Computed values

compound & system & method & remark & result \\
\hline
clean Ru(0001) & (benzene)(1,3-cyclohexadiene)ruthenium adsorbed on a full inhibitor layer of butanethiol (bound by BuSH → C4H9S* + ½ H2; 5.7 per nm²), 1.57 nm² cell & transition-state theory on optB88-vdW//r2SCAN+rVV10 & not checked against measurements; with estimated vibrations & log10 of the rate constant for non-dissociative desorption in s⁻¹ at 150 °C 11.0; log10 of the rate constant for non-dissociative desorption in s⁻¹ at 250 °C 12.4 \\
amorphous SiO2 with 4.1 OH per nm², carrying the product of O-H* + RuCp2 → O-Ru(C5H5)* + CpH & H2 adsorbed, 1.45 nm² cell & transition-state theory on optB88-vdW//r2SCAN+rVV10 & not checked against measurements; one patch of a glass that a learned potential made; the precursor's own reaction is doubtful; the slab has a lower form & log10 of the rate constant for non-dissociative desorption in s⁻¹ at 150 °C 12.6 \\